First-principles data

| Compound | Method | Remark | Thermochemical onset at 0 K [eV] |
|---|---|---|---|
| the gas-phase dissociative electron attachment e⁻ + BH2(PH3) → BH(PH3)⁻ + H | B2GP-PLYP-D3(BJ)//ωB97X-D3(BJ) | not checked against measurements | 3.79 |
| gas-phase dissociative electron attachment e⁻ + TiCpBr → TiCp⁻ + Br | B2GP-PLYP-D3(BJ)//ωB97X-D3(BJ) | not checked against measurements; a ground state's spin is unsure | 4.46 |
| gas-phase dissociative electron attachment e⁻ + SnH(OMe)3 → Sn(OMe)3 + H⁻ | B2GP-PLYP-D3(BJ)//ωB97X-D3(BJ) | not checked against measurements | 2.39 |
| the gas-phase dissociative ionization e⁻ + AsO2F → AsO2⁺ + F + 2 e⁻ | r2SCAN-D4//ωB97X-D3(BJ) | not checked against measurements | 14.60 |